Calculated properties

Mn2Fe5Pd [Imm2] / r2SCAN meta-GGA (remark: not the ground state; doubtful: it includes the strain energy of another functional's geometry) / formation energy 0.5 eV per atom
monoclinic CdMg2Te4Zn [Cm, #8] / PET-OMAD-S (machine-learned potential) / volume 32 Å³ per atom
orthorhombic AsGa4NP2 [Pmm2, #25] / r²SCAN+SOC / formation energy -0.4 eV per atom
rhombohedral Cs2O (cesium oxide) [R-3m, #166], on the lattice of Rb2O / DFT (PBEsol) / shear modulus (Hill average) 5.08 GPa / Young's modulus (Hill average) 13.64 GPa / elastic constant C11 24.66 GPa / elastic constant C12 11.11 GPa / elastic constant C13 10.66 GPa
rhombohedral C3NV2Zr2 [R-3m, #166] / DFT (PBEsol) / volume 10 Å³ per atom
Np2Te5 [P42/nmc], +1.5% uniaxial strain along [110], other dimensions held / PET-OMat-S (machine-learned potential) / energy relative to the unstrained cell 1.765 meV/atom / uniaxial stress, positive in tension 1.272 GPa
Li2CdPbO4 [Imma], Imma order with 62% unlike pairs / r2SCAN meta-GGA / formation energy -1.4 eV per atom
Nb5VCoAg [Pmm2] / DFT-LDA / density of states within about 0.2 eV of the Fermi level 1.101 states/eV per atom
triclinic HfMo2O10Ti [P-1, #2], +2.4% uniaxial strain along [001] / DFT (PBEsol) / energy relative to the unstrained cell 6.279 meV/atom / uniaxial stress, positive in tension 5.327 GPa
LaRhSi2 [Cmcm] / r2SCAN meta-GGA / longest distance from Si to its first shell of neighbours 2.500 Å
Ca3CuN2O [P4/mmm] / DFT (PBEsol) / density of states within about 0.2 eV of the Fermi level 0.527 states/eV per atom / shear modulus (Hill average) 55.86 GPa / Young's modulus (Hill average) 141.0 GPa / elastic constant C11 161.1 GPa / elastic constant C12 63.57 GPa / elastic constant C13 50.44 GPa
rhombohedral Bi2Ga7P2Sb3 [R3m, #160], at 8 GPa / DFT (PBEsol) / volume 24 Å³ per atom
rhombohedral Br6PtSr [R-3m, #166] / r²SCAN+D3(BJ) / formation energy -1.3 eV per atom
cubic NbPt3 [Pm-3m, #221], -0.75% uniaxial strain along [001] / AM05 / density of states within about 0.2 eV of the Fermi level 1.384 states/eV per atom / mean Fermi velocity 2.470 10⁵ m/s
TaCu3 [P-6m2] / EAM (force field) / elastic constant C11 128.3 GPa / elastic constant C12 142.0 GPa / elastic constant C13 63.62 GPa / elastic constant C33 219.5 GPa / elastic constant C44 24.25 GPa
tetragonal Hf8Ru3Zn [P4/mmm, #123] / DFT (PBEsol) / density 13.61 g/cm³ / mean distance to the nearest neighbour 2.802 Å / lattice constant a 3.215 Å / mean distance from the Hf site to its first shell of neighbours 3.072 Å
Zn2InSb2 [I4/mmm] / DFT-LDA / density of states within about 0.2 eV of the Fermi level 0.327 states/eV per atom
tetragonal Ga4La2LuSc [P4/mmm, #123] / DFT-LDA / density of states within about 0.2 eV of the Fermi level 0.629 states/eV per atom
Hf5Se4 [I4/m] / HISS / calculated band gap 0.0 eV
tetragonal zirconia, +2.25% shear strain between [001] and [110] / WC / energy relative to the unstrained cell 0.753 meV/atom / shear stress 0.777 GPa
monoclinic CdCu2In2Se5 [Cm, #8] / MACE-MPA-0+D3(BJ) (machine-learned potential) / shear modulus (Hill average) 16.30 GPa / Young's modulus (Hill average) 44.63 GPa / Poisson's ratio (Hill average) 0.369 / longitudinal speed of sound in a polycrystal 3.712 km/s / transverse speed of sound in a polycrystal 1.693 km/s / elastic Debye temperature 193.7 K
monoclinic As2C2F12N2Te4 [P21/c, #14], at 8 GPa / HSE06+D3(BJ) (remark: doubtful: the cell isn't fully relaxed) / calculated smallest direct gap 1.797 eV / hole mass (harmonic mean over directions) 1.397 m_e
triclinic Ag4Cd2SSeSi2Te6 [P1, #1] / PBE0 / calculated band gap 1.7 eV
monoclinic TiS3 (titanium trisulfide) [P21/m, #11], +3.6% shear strain between [100] and [010] / LC-ωPBE / calculated band gap 5.7 eV; vs experimental value: unstrained TiS3 (P21/m): band gap = 1.3 eV